Computed values

Formula, Case, Theory, Remark, C_Q(⁷¹Ga) [MHz]
non-crystalline In-Ga oxide of metal composition In:Ga = 2:1, "Ga atom (bonded to 4 O; to 5 O without the defect; 2.11 Å from the defect) at an O vacancy holding two H (charge +2; as one H on metal and a hydroxyl; the missing O was bonded to 1 In and 2 Ga; nearest metals Ga at 2.0 Å, Ga at 2.1 Å, In at 2.4 Å, In at 3.0 Å and Ga at 3.7 Å)", LAK on r2SCAN geometries, such values missed their lab check; a learned potential made the glass, 19.4